Cl-Si(110) surface, reaction AsH3(g) + Cl* → AsH2* + HCl(g) (exchange with a surface group; the two bonds swap partners) at a surface Si atom, 1.25 nm² supercell | transition-state theory on RPBE//r2SCAN+rVV10 (remark: not checked against measurements; includes the strain of a crowded layer) | log10 of the reaction rate per free site (s⁻¹) from the gas phase at 1 Torr and 400 °C: -29.9 | log10 of the reaction rate per free site (s⁻¹) from the gas phase at 1 Torr and 600 °C: -22.6 | log10 of the reaction rate per free site (s⁻¹) from the gas phase at 1 Torr and 800 °C: -18.0 | log10 of the reaction rate per free site (s⁻¹) from the gas phase at 1 Torr and 1000 °C: -14.8
OH-terminated α-cristobalite SiO2(101), 4.9 single SiOH/nm², reaction O-Si(SiCl3)Cl2* + H2O → O-Si(SiCl3)Cl(OH)* + HCl (co-reactant's ligand exchange; following O-H* + Si2Cl6 → O-Si(SiCl3)Cl2* + HCl; the grafted Si is bonded to one O of the surface; SiCl3 = trichlorosilyl), 1.63 nm² surface cell | transition-state theory on ωB97M-V//r2SCAN+rVV10 with a CCSD(T) cluster correction (remark: r2SCAN+rVV10 missed its lab check on barriers) | log10 of the reaction rate per free site in s⁻¹ from the gas at 1 Torr and 100 °C: 1.3 | log10 of the reaction rate per free site in s⁻¹ from the gas at 1 Torr and 200 °C: 1.5 | log10 of the reaction rate per free site in s⁻¹ from the gas at 1 Torr and 300 °C: 1.6 | log10 of the reaction rate per free site in s⁻¹ from the gas at 1 Torr and 400 °C: 1.7 | common logarithm of the rate constant in s⁻¹ for the adsorbed reactant to cross the barrier at 100 °C: 4.6 | common logarithm of the rate constant in s⁻¹ for the adsorbed reactant to cross the barrier at 200 °C: 6.2
Si(001)-2x1:Cl, reaction SiH3(g) + Cl* → SiH3Cl(g) (abstraction by a radical) at a surface Ge atom next to Ge, 2.36 nm² surface cell | transition-state theory on HSE06-D3(BJ)//r2SCAN+rVV10 with a CCSD(T) cluster correction (remark: r2SCAN+rVV10 missed its lab check on barriers; a barrierless path may exist) | log10 of the reaction rate per free site in s⁻¹ from the gas at 1 Torr and 400 °C: 4.0 | log10 of the reaction rate per free site in s⁻¹ from the gas at 1 Torr and 600 °C: 4.1 | log10 of the reaction rate per free site in s⁻¹ from the gas at 1 Torr and 800 °C: 4.1 | log10 of the reaction rate per free site in s⁻¹ from the gas at 1 Torr and 1000 °C: 4.2